r2SCAN meta-GGA predicts that BaSnZnSb2 (Cmc21) has a ΔH$_f$ of -0.53 eV/atom.

DFT-LDA predicts that tetragonal Y$_4$HfN$_5$ (No. 87) (remark: doubtful: it includes the strain energy of another functional's geometry) has a ΔH$_f$ of -2.37 eV/atom.

vdW-DF-C09 predicts that Ba2PI (R-3m) (remark: doubtful: it includes the strain energy of another functional's geometry) has a ΔH$_f$ of -1.76 eV/atom.

TM predicts that monoclinic TaTi$_2$Ni$_3$Al$_{18}$ (No. 5) (remark: doubtful: it includes the strain energy of another functional's geometry) has a ΔH$_f$ of -0.28 eV/atom.

HSE06 hybrid DFT predicts that Ca2MgIn6 (P-3m1) (remark: doubtful: it includes the strain energy of another functional's geometry) has a ΔH$_f$ of -0.31 eV/atom.

optPBE-vdW predicts that monoclinic CdHg$_2$Se$_3$ (No. 9) has a ΔH$_f$ of -0.28 eV/atom.

DFT (PBEsol) predicts that Cu2ZnGeTe4 (I-42m) has a ΔH$_f$ of -0.15 eV/atom.

r2SCAN meta-GGA gives cubic Rb$_2$RuI$_6$ (No. 225) a ΔH$_f$ of -0.99 eV/atom.

DFT (PBEsol) predicts that triclinic HfZr$_2$Se$_4$ (No. 1) has a ΔH$_f$ of -1.34 eV/atom.

HSE06 hybrid DFT gives CuZn2P2O8 (P-1) a ΔH$_f$ of -1.94 eV/atom.

DFT (PBEsol) gives Al3In2GaP4As2 (Cm) a ΔH$_f$ of -0.37 eV/atom.

DFT (PBEsol) gives monoclinic Zn$_3$CdHg$_2$O$_6$ (No. 8) a ΔH$_f$ of -0.96 eV/atom.